DFT results

Formula	Space group	Case	Theory	Remark	Result
wurtzite AlN	-	nearest-neighbor C_{N}–S_{N} pair, lowest-energy configuration for each charge state	DFT-HSE06	the pair may not be bound; not checked against measurements	transition level ε(2+/+) measured from the VBM 0.43 eV; pressure coefficient of ε(+2/+1) − EV 11 meV/GPa; d[EC − ε(+2/+1)]/dP 33 meV/GPa
wurtzite GaN	P63mc	Mg on Ga's site next to Zn on Ga's site, net spin 1 μB at charge -1 and 0 μB at charge -2	DFT-HSE06	the pair isn't bound at some charges	transition level ε(-/2-) measured from the VBM 1.02 eV; transition level ε(-/2-) measured down from the CBM 2.19 eV
monoclinic HfO2	P21/c	La on Hf's site next to Sn on Hf's site, in its lowest form at each charge	DFT-r2SCAN	the pair may not be bound; its two charges lie on unlike sites or axes; not checked against measurements	transition level ε(-/3-) measured from the VBM 3.99 eV; pressure coefficient of ε(-1/-3) − EV 59 meV/GPa; d[EC − ε(-1/-3)]/dP -54 meV/GPa
ordered Hf0.5Zr0.5O2	Pc	nearest-neighbor C_{O}–Sc_{Hf} pair, ordered alloy, ground-state structure in each charge state	DFT-HSE06	the pair may not be bound; its two charges lie on unlike sites or axes; not checked against measurements	transition level ε(-/3-) measured from the VBM 3.48 eV; pressure coefficient of ε(-1/-3) − EV 12 meV/GPa; d[EC − ε(-1/-3)]/dP -1 meV/GPa